According to PBEsol, perovskite BaZrO3 with 2 Na for Ba and 1 O vacancy in 8 formula units (lowest arrangement found, stress-free, space group Pmm2, pseudocubic axes a ≤ b ≤ c, single domain at 0 K and fixed strain) (remark: the same calculation in r2SCAN+rVV10 missed its lab check; a very soft mode makes the permittivity uncertain along one axis; the cell is polar, so this may be a frozen ferroelectric's response) has an average total (electronic + ionic) dielectric constant of 49.0, an ε_a(0) of 44.4, a total (electronic + ionic) dielectric constant along b of 52.8 and a zero-frequency relative permittivity for E ∥ c of 49.7.
According to r²SCAN with a full core hole, an O atom (of a hydroxyl; neighbours Ga at 1.90 Å (which has 4 O), Ga at 2.06 Å (5 O); H at 0.977 Å; 0.98 Å from the defect) at interstitial H (charge +1; as a hydroxyl; nearest metals Ga at 2.4 Å, Ga at 2.6 Å, Ga at 2.9 Å, Ga at 2.9 Å and In at 3.1 Å) in amorphous In-Ga oxide (In:Ga = 1:5) (1 eV broadening, energy scale calibrated to ZnO's measured peak) (remark: such values missed their lab check; a learned potential made the glass; includes a lasting rearrangement of the glass) has an O K-edge XANES onset energy at σ = 0.25 Mb of 534.22 eV, an E_centroid (O K-edge XAS, 528–548 eV) of 539.46 eV and a X-ray energy at which the O K-edge absorption has its only peak of 537.2 eV.
According to r²SCAN, a Ge_Si-V_C pair in 4H-SiC (4H polytype, charge 0, on the C site with 4 Si at 1.89 Å and the Si site with 4 C at 1.89 to 1.90 Å) (remark: the vacancy's electrons may be shared out unevenly) has a q_Bader(C) for one atom 3.6 Å from the defect center of -2.68 e, an average net Bader charge of 2 carbon atoms at a distance of 3.9 Å from the defect centre of -2.78 e, an average net Bader charge of 2 silicon atoms at a distance of 4.9 Å from the defect centre of 2.72 e and a q_Bader(Si) for one atom 5.2 Å from the defect center of 2.73 e.
At the r²SCAN-D4//ωB97X-D3(BJ) level, the gas-phase protolysis Ni(CH2CHCH2)Cp + CH3CH2OH → Ni(CH3CH2O)Cp + CH3CHCH2 (remark: the same calculation in ωB97M-V missed its lab check on activation energies; spin-contaminated) shows an enthalpy of activation at 298 K (singlet pathway, from separated reactants) of 55.7 kJ/mol.